## SrMg$_{2}$Au$_{2}$Al$_{2}$ [R-3m]
optB88-vdW results
remark: doubtful: it includes the strain energy of another functional's geometry
formation energy from the elements: -0.53 eV per atom

## Ca$_{2}$Lu$_{3}$ScO$_{8}$ [Cm]
r2SCAN results
formation energy from the elements: -3.65 eV per atom

## Rb$_{3}$TaSe$_{4}$ [I-43m]
HSE06 results
formation energy from the elements: -1.24 eV per atom

## NbVN2 [Fdd2]
MS2 results
remark: doubtful: it includes the strain energy of another functional's geometry
formation energy from the elements: -1.13 eV per atom

## CaMgAg$_{4}$Si$_{2}$S$_{8}$ [Amm2]
PBEsol results
formation energy from the elements: -0.72 eV per atom

## BiTe$_{2}$I$_{4}$ [P-1]
r²SCAN+D3(BJ) results
formation energy from the elements: -0.50 eV per atom

## TaBAsO [P4/nmm]
r2SCAN results
formation energy from the elements: -0.26 eV per atom

## CaB$_{2}$O$_{4}$ [Cccm]
r2SCAN results
formation energy from the elements: -2.85 eV per atom
experimental value: CaB2O4 (Pbcn): formation enthalpy -2022.1 kJ/mol (298 K)

## AgGeSeF [P4/nmm]
r2SCAN results
formation energy from the elements: -0.72 eV per atom

## CoPt2AgAl4 [Pmmm]
HSE06 results
remark: doubtful: it relaxed to a cell whose proportions differ from the given one's by over 8%
formation energy from the elements: -0.70 eV per atom

## RuTiTaO6 [P42nm]
SCAN results
remark: doubtful: it includes the strain energy of another functional's geometry
formation energy from the elements: -2.58 eV per atom

## Ni$_{3}$Co$_{7}$ [C2/m]
r2SCAN results
formation energy from the elements: -0.02 eV per atom

## LiBiO$_{2}$ [P2$_{1}$/m]
rev-vdW-DF2 results
formation energy from the elements: -1.63 eV per atom

## MgSc2Ni [P4/mmm]
AM05 results
remark: doubtful: it includes the strain energy of another functional's geometry
formation energy from the elements: -0.25 eV per atom

## BAl$_{4}$P$_{4}$As [R3m]
PBEsol results
formation energy from the elements: -0.33 eV per atom

## NbCo$_{2}$Ir [Fm-3m]
r2SCAN results
formation energy from the elements: -0.14 eV per atom